{"compound": "CrAlCa2F10", "space_group": "P-1", "system": "pressurized to 6 GPa", "method": "PBEsol+DMFT", "largest lasting moment of a d shell in the paramagnet [μB]": 2.932, "largest instantaneous moment of a d shell [μB]": 3.015}
{"compound": "Fe2CrTiTa4", "space_group": "P4/mmm", "method": "PBEsol+DMFT", "largest lasting moment of a d shell in the paramagnet [μB]": 0.365, "largest instantaneous moment of a d shell [μB]": 1.797, "mass enhancement of the quasiparticles": 1.375}
{"compound": "TiTaFeCo", "space_group": "F-43m", "system": "-3% biaxial strain in the (001) plane", "method": "PBEsol+DMFT", "largest lasting moment of a d shell in the paramagnet [μB]": 0.514, "largest instantaneous moment of a d shell [μB]": 1.720, "mass enhancement of the quasiparticles": 1.608}
{"compound": "Cu2Rh5Mn", "space_group": "I4/mmm", "system": "biaxially strained by +0.8% in the (100) plane", "method": "PBEsol+DMFT", "largest lasting moment of a d shell in the paramagnet [μB]": 3.296, "largest instantaneous moment of a d shell [μB]": 3.558}
{"compound": "CuCo5Ni2", "space_group": "Cmmm", "system": "keeping the Pt2Co5Cu lattice", "method": "PBEsol+DMFT", "largest lasting moment of a d shell in the paramagnet [μB]": 1.278, "largest instantaneous moment of a d shell [μB]": 1.763, "mass enhancement of the quasiparticles": 3.399}
{"compound": "NbAu2", "space_group": "P6/mmm", "system": "-1.5% biaxial strain in the (11-20) plane", "method": "PBEsol+DMFT", "largest lasting moment of a d shell in the paramagnet [μB]": 0.104, "largest instantaneous moment of a d shell [μB]": 1.764, "mass enhancement of the quasiparticles": 1.112}
{"compound": "ReFe", "space_group": "Pmma", "method": "PBEsol+DMFT", "largest lasting moment of a d shell in the paramagnet [μB]": 0.283, "largest instantaneous moment of a d shell [μB]": 1.794, "mass enhancement of the quasiparticles": 1.331}
{"compound": "epsilon-dititanium nitride", "space_group": "P42/mnm", "system": "uniaxial [001] strain of -1.5%", "method": "PBEsol+DMFT", "largest lasting moment of a d shell in the paramagnet [μB]": 0.090, "largest instantaneous moment of a d shell [μB]": 1.561, "mass enhancement of the quasiparticles": 1.182}